We ran PBEsol on a neutral Mo vacancy defect in NbMoO4 [I-4m2] (30-atom cell, chemical potentials of the pure elements) and found that its formation energy is 1.79 eV.
We ran r²SCAN on Bi substituting for Ag in chalcopyrite AgAlS2 [I-42d] (1 in 8) and found that its energy of substitution is 2.34 eV.
When a neutral Te vacancy in BaAg3Te3 [R-3] (28-atom cell) is calculated with r²SCAN, the average outward displacement of the defect's nearest neighbors is 0.842 Å and the max. displacement of host atoms is 1.078 Å.
When LaAu2ZnGa2 [P-3m1] is calculated with LDA (VWN), the DOS near EF (about ±0.2 eV) is 0.477 states/eV per atom.
We ran BEEF-vdW on a (0 1 0)-oriented surface of NiWO4 (nickel tungstate) [P21/c] (7.0 Å thin film) and found that its E_vac − E_CBM is 6.56 eV.
When a (1 1 0)-oriented surface of Ir5Pt [P4/mmm] (3.8 Å thin film) is calculated with N12 (remark: doubtful: it includes the strain energy of another functional's geometry), the surface energy per unit area is 2.92 J/m2.
When AcLaTl2Se4 [P2/m] is calculated with PBEsol, the bulk modulus is 39 GPa.
We ran r²SCAN on Ir2PdGa3 [P4/mmm] and found that its DOS near EF (about ±0.2 eV) is 0.221 states/eV per atom.
We ran PBEsol on a (0 1 0)-oriented surface of Cu3GeO4 [Pmn21] (10.9 Å thin film) and found that its calculated band-gap energy is 0.00 eV.
We ran HSE06 on the (110) surface of NbV4Pt5 [P4/mmm] (7.6 Å film) (remark: doubtful: it includes the strain energy of another functional's geometry) and found that its surface energy per unit area is 2.84 J/m2.
When TaTi2O6 [P42/mnm] is calculated with BLYP, the DOS near EF (about ±0.4 eV) is 0.440 states/eV per atom, the degree of spin polarisation around EF is 47.48 % and the maximum spin magnetic moment on a single atom is 0.411 Bohr magnetons.
We ran mBEEF on a (11-20)-oriented surface of Y2SnN [R-3m] (5.2 Å thin film) and found that its DOS near EF (about ±0.2 eV) is 0.791 states/eV per atom.